* CsCl-type MnPd, +1% biaxial strain in the (110) plane: GGA-PBEsol (remark: not the ground state) electronic DOS in a window of about ±0.2 eV centered on the Fermi energy 0.577 states/eV per atom, spin polarisation near the Fermi level -53.95 %, maximum local spin moment 3.961 Bohr magnetons, strain energy per atom 2.098 meV per atom, average in-plane stress (tensile positive) 2.294 GPa; vs observed: unstrained MnPd (P4/mmm): ordered moment 4.4 μB (for Mn, neutron diffraction)
* HfTiTaN3 (I4mm): SG4 electronic DOS in a window of about ±0.2 eV centered on the Fermi energy 0.395 states/eV per atom
* IrAl₅ (Pmmm, #47): vdW-DF-cx electronic DOS in a window of about ±0.2 eV centered on the Fermi energy 0.372 states/eV per atom
* Ta₄Nb₃Ti (P4/mmm, #123): r2SCAN+rVV10 electronic DOS in a window of about ±0.2 eV centered on the Fermi energy 1.532 states/eV per atom
* Rh₃Ag₂Sb (P3̄m1, #164), -1.2% biaxial strain in the (0001) plane: r²SCAN electronic DOS in a window of about ±0.2 eV centered on the Fermi energy 0.789 states/eV per atom, strain energy per atom 4.813 meV per atom, average in-plane stress (tensile positive) -4.154 GPa
* Ba₂CuO₂F₂ (I4/mmm, #139), +3.6% shear strain between [110] and [001]: optB88-vdW electronic DOS in a window of about ±0.2 eV centered on the Fermi energy 0.107 states/eV per atom
* Ta₂HfSi₂C₅ (P3m1, #156): OFR2 electronic DOS in a window of about ±0.2 eV centered on the Fermi energy 0.296 states/eV per atom
* IrPt (Pmma, #51): HSE electronic DOS in a window of about ±0.2 eV centered on the Fermi energy 1.107 states/eV per atom
* WMoC2 (Pmm2): HISS electronic DOS in a window of about ±0.2 eV centered on the Fermi energy 0.112 states/eV per atom
* V2IrCu (P4/mmm): r²SCAN electronic DOS in a window of about ±0.2 eV centered on the Fermi energy 1.246 states/eV per atom, ⟨vF⟩ 3.107 10⁵ m/s, direction-averaged ωp 5.682 eV, basal-plane Drude plasma energy ħω_p 6.146 eV, Drude plasma energy ħω_p along the c axis 4.618 eV, ρ × λ (directional average) 5.870 10⁻¹⁶ Ω m²
* WNbGe₂ (P6̄m2, #187): LDA electronic DOS in a window of about ±0.2 eV centered on the Fermi energy 0.531 states/eV per atom, ⟨vF⟩ 4.178 10⁵ m/s
* PbSn (R3̄m, #166), -3% uniaxial strain along [1-100]: LDA electronic DOS in a window of about ±0.2 eV centered on the Fermi energy 0.132 states/eV per atom, strain energy per atom 4.879 meV per atom, uniaxial tensile stress (negative in compression) -1.516 GPa